Computed values

When CmHSe in P-6m2, no. 187 is calculated with r2SCAN shifted to the HSE06 gap, the calculated absorption onset relative to the band gap is 0.69 eV, the direct absorption onset at α = 10 μm⁻¹ is 3.49 eV, the absorption coefficient at 589 nm from direct transitions is 0.00 per μm and the maximum theoretical PV efficiency for a 0.5-micrometer-thick absorber (direct absorption only) is 4.0 %.